According to r2SCAN+SOC, the point defect Ba_La (next to 2 Si and 4 Te) in La₅SiTe₄ (space group I4/m) (sublattice concentration 1/20) (remark: doubtful: it includes the strain energy of another functional's geometry) has an energy of substitution of 0.20 eV.
At the SCAN+rVV10 level, Te substituting for S (site 2 of 5) in Sn3Ge2S5Se5 (space group P1) (1 in 10) (remark: doubtful: it includes the strain energy of another functional's geometry) shows an energy of substitution of 0.80 eV.
At the SevenNet-0 (machine-learned potential) level, the point defect Se_N in Zr₃TiN (space group R-3m) (sublattice concentration 1/7) shows an energy of substitution of 3.54 eV.
According to PBEsol, the point defect C_P in Y₈As₄P₃S (space group R-3m) (sublattice concentration 1/6) has an energy of substitution of 3.42 eV.
At the PBEsol level, the point defect Al_Zn (site 1 of 2) in Sr₂Zn₂As₃ (space group C2/m) (sublattice concentration 1/12) shows an energy of substitution of 0.00 eV.
According to PBEsol, Zn substituting for Ga in Co3GaAl3 (space group R-3m) (1 in 4) has an energy of substitution of 0.49 eV.
According to MS0, Sr substituting for Y (6-fold site) in X2-Y2SiO5 (space group C2/c) (1 in 8) (remark: doubtful: it includes the strain energy of another functional's geometry) has an energy of substitution of 4.21 eV.
According to TM, the point defect Cd_Mg in MgScIrPt (space group P4mm) (sublattice concentration 1/8) (remark: doubtful: it includes the strain energy of another functional's geometry) has an energy of substitution of 0.90 eV.
At the optB86b-vdW level, the point defect Pd_Ag in Sc₄AgCu₂Ga (space group R-3m) (sublattice concentration 1/4) (remark: doubtful: it includes the strain energy of another functional's geometry) shows an energy of substitution of -1.33 eV.
According to HSE06, the point defect Sn_Cu in tetragonal Cu₂CdGeSe₄ (sublattice concentration 1/8) (remark: doubtful: it includes the strain energy of another functional's geometry) has an energy of substitution of 2.36 eV.
According to PBEsol, Nb substituting for Mo in MoNi5 (space group F-43m) (1 in 4) has an energy of substitution of -1.40 eV.
At the r²SCAN level, Pb substituting for Sb (4-fold site) in LaIrPdSb2 (space group Cmme) (1 in 12) shows an energy of substitution of 1.12 eV.